Computed values

According to DFT (r2SCAN), N_i[0] in InCu4Ca (space group F-43m) (24-atom simulation cell) has a maximum displacement of a host atom from its unrelaxed position of 0.478 angstrom.

According to r²SCAN+D4+SOC, an atomically thin sheet of ordered In0.25Ga0.75Se0.75S0.25 (space group Pm) (2L) (remark: doubtful) has a CBM depth below vacuum of 3.73 eV.

At the DFT-PBEsol level, Co_Sb in famatinite Cu3SbS4 (space group I-42m) (1 out of 4) shows a substitution energy of -0.16 eV.

According to r²SCAN+SOC, a (001) slab of ZnAg2F5 (space group Cmcm) (10.6 Å thick) has a density of states within about 0.2 eV of the Fermi energy of 0.653 states/eV per atom.

At the N12 level, a (100) slab of RhY2Si2 (space group P4/mbm) (6.5 Å thick) (remark: doubtful: it includes the strain energy of another functional's geometry) shows a surface formation energy of 1.96 J/m2.

At the DFT-PBEsol level, ordered Cd0.125Hg0.375Mg0.5S0.25Se0.75 (space group Cm) (remark: doubtful: the gap is so narrow that the bands may be inverted) shows an electron effective mass m* of 0.06 m0.

At the PET-OMAD-S (machine-learned potential) level, Va_S[0] (next to 4 Cd and 2 Sn) in SnCd7S2Se6 (space group P1) (supercell size: 32 atoms, reference: pure elements) shows a defect formation energy of 1.89 eV.

At the hybrid DFT (HSE06) level, Cl substituting for Se in Y2PdSe (space group R-3m) (1 in 7) shows a density of states within about 0.4 eV of the Fermi energy of 0.474 states/eV per atom.

According to hybrid DFT (HSE06), Sr substituting for Pb (site 1 of 2) in Pb3O4 (space group Pbam) (1 in 12) has a computed widest gap in the density of states around E_F of 1.189 eV and a computed energy separation between the highest filled and lowest empty states of 0.000 eV. As measured, Pb3O4 (P42/mbc) has a band gap of 2.1 eV (n-type).

At the DFT (r2SCAN) level, Va_S[0] (site 2 of 2) in SnSTe (space group R3m) (24-atom simulation cell) shows a density of states within about 0.4 eV of the Fermi energy of 0.246 states/eV per atom.

According to SevenNet-0 (machine-learned potential), Va_Pt[0] (site 3 of 3) in Pt3HfSe6Te2 (space group P3m1) (supercell size: 36 atoms, reference: pure elements) (remark: doubtful: it includes the strain energy of another functional's geometry) has a defect formation energy of 1.67 eV.

According to DFT-PBEsol, a neutral Li interstitial in CsGeO6I (space group P312) (27-atom cell) has a cell spin magnetic moment of 0.928 μ_B and a largest on-site spin moment of 0.121 μ_B.

According to GAM, a (11-20) slab of ordered In0.25Al0.75As0.75Sb0.25 (space group P3m1) (4.2 Å thick) has an IP of 5.31 eV.

At the DFT-PBEsol level, a neutral Cu vacancy (site 4 of 4) in MgY3Cu8 (space group Cm) (36-atom cell) shows a density of states within about 0.4 eV of the Fermi energy of 0.609 states/eV per atom.

According to DFT-PBEsol, AlCu2Co3Ni6 (space group Immm) has a total magnetic moment per atom of 0.59 μB per atom.

According to DFT-PBEsol, Pd7MgSb2As2 (space group C2/m) (remark: doubtful: it relaxed to a cell whose proportions differ from the given one's by over 8%) has an incompressibility of 115 GPa.

According to hybrid DFT (HSE06), the (110) surface of TaMn2Ge (space group Fm-3m) (10.4 Å film) (remark: doubtful: it includes the strain energy of another functional's geometry) has a surface formation energy of 1.33 J/m2.

According to MS-PBEl, vanadium replacing iron (site 2 of 2) in FeSi2 (space group Cmce) (1 out of 16) has a cell spin magnetic moment of 0.998 μ_B and a largest on-site spin moment of 0.388 μ_B.

At the DFT (r2SCAN) level, Va_Pt[0] in PtScMg (space group Pnma) (24-atom simulation cell) shows an average outward relaxation of the first-neighbor shell around the defect of 0.060 angstrom and a maximum displacement of a host atom from its unrelaxed position of 0.246 angstrom.

At the hybrid DFT (HSE06) level, vanadium replacing tungsten in Rh6WMg (space group P4/mmm) (1 out of 4) shows a density of states within about 0.4 eV of the Fermi energy of 0.548 states/eV per atom.

According to DFT (r2SCAN), ordered Mg2RuAl0.75In0.25 (space group Imm2) has a density of states within about 0.4 eV of the Fermi energy of 0.506 states/eV per atom and a mixing enthalpy with respect to P63/mmc Mg2RuIn and P63/mmc Mg2RuAl of 6.767 meV atom⁻¹.

At the r²SCAN+D4 level, CsLaSTe (space group R3m) shows a volume per atom of 37.5 Å^3/atom.

At the DFT (LDA) level, S_N in SnMn3N (space group Pm-3m) (1 out of 7) shows a density of states within about 0.4 eV of the Fermi energy of 1.013 states/eV per atom, a spin polarisation near the Fermi level of -21.43 %, a cell spin magnetic moment of 15.45 μ_B and a largest on-site spin moment of 0.837 μ_B.

According to r²SCAN+SOC, Te_I in Sn3La5I (space group P6_3/mcm) (1 out of 4) has a density of states within about 0.4 eV of the Fermi energy of 0.774 states/eV per atom.